{"compound": "C-doped Si(001) with −2.5% applied strain in Sb ambient (Δμ_Sb = −0.48 eV)", "method": "r²SCAN", "specific surface energy [J m-2]": 0.866, "clearing chemical potential [eV]": -1.01, "mean surface stress ⟨f⟩ [N/m]": -0.587, "separation from the nearest phase boundary [eV]": 0.53, "E_seg [eV]": 0.331}